orthorhombic PO2 in No. 62 | DFT-HSE06 | static dielectric constant: 6
β2-Na2UF6 | r²SCAN+U | largest atomic moment: 1.68 μB | magnetisation: 0.00 T